Computed values

When the reaction O-H* + HfCp(NMe2)3 → O-Hf(C5H5)(NMe2)2* + HNMe2 (HfCp(NMe2)3 = (cyclopentadienyl)tris(dimethylamido)hafnium) at a full inhibitor layer of methanethiol (bound by MeSH + OH* → CH3S* + H2O; 3.3 per nm²) on non-crystalline HfO$_{2}$ with 6.7 surface OH groups per square nanometer (1.19 nm² periodic slab model) is calculated with r2SCAN+rVV10 (remark: a spectator ligand has slipped on or left its metal; one patch of a glass that a learned potential made), the reacting H-N distance at the transition state is 1.60 Å, the reacting Hf-O distance at the transition state is 3.33 Å, the reacting O-H distance at the transition state is 1.08 Å and the reacting Hf-N distance at the transition state is 2.21 Å.